| Formula | Symmetry | Case | Method | Remark | Result |
|---|---|---|---|---|---|
| BaSr2F6 | I4/mmm | self-trapped electron polaron | r2SCAN | the carrier may be free | trapping energy 0.64 eV; level position below the CBM 2.00 eV; lattice distortion energy 1.36 eV; hopping barrier 0.33 eV |
| Ca6SnO8 | Fm-3m | H_i, at the defect's most favorable μ limit | r2SCAN with HSE06 band edges | - | E_f(q = +1, EF = E_VBM) -2.09 eV; E_f(q = 0, EF = E_VBM) 1.97 eV; E_f(q = -1, EF = E_VBM) 5.79 eV |
| AgCuGa2Te2Se2 | C2 | Mg_Cu | r2SCAN+rVV10 with HSE06 band edges | - | donor level (+1/0) above Ev 1.18 eV; donor level (+1/0) below Ec 0.01 eV |
| As2Se2S | C2/m | F_Se, atomic position 4i: 0.48, 0, 0.72 | r2SCAN+rVV10 with HSE06 band edges | - | transition level (+1/-1) above Ev 0.61 eV; transition level (+1/-1) below Ec 0.50 eV |
| wurtzite AlN | P63mc | Be on Al's site next to Zn on Al's site | HSE06 | - | net spin moment at charge -1 1 Bohr magnetons; net spin moment at charge -2 0 Bohr magnetons |
| YMgInS4 | Imma | Zr_Y | DD-RSH-CAM | further charges may be stable | donor level (+1/0) above Ev 2.20 eV; donor level (+1/0) below Ec 0.02 eV |
| La3GaOS5 | Pnma | (001) surface, ending in GaS over S and La, from the bulk band edges | r2SCAN | - | E_vac − E_VBM 6.7 eV |
| AlWO4 | Cmmm | (100) surface, terminated by O over AlWO2 | r2SCAN+U | - | E_CBM − ESS (lowest unoccupied surface state) 0.20 eV; mean in-plane tensile surface stress 2.9 N/m |
| ZrCr2 | I41/amd | (110) surface, terminated by Zr over 2 Cr | r2SCAN | - | electron work function 3.7 eV |
| GdGa6 | P4/nbm | neutral Vac_Gd, Gd-rich chemical potentials | r2SCAN | - | formation enthalpy 3.4 eV |
| Sc5AsS4 | Immm | (001) surface, terminated by half a plane of ScS over ScS, ScS and ScAs and, on the other side, terminated by half a plane of ScS over ScS and ScAs | r2SCAN | - | surface energy averaged over both terminations 1.01 J m-2; average of the principal surface stresses (mean of both faces, tension positive) 0.9 N/m |
| BaPd2SbP | I4/mmm | (118) surface, terminated by Ba over Pd | r2SCAN | - | surface energy per unit area 0.8 J m-2 |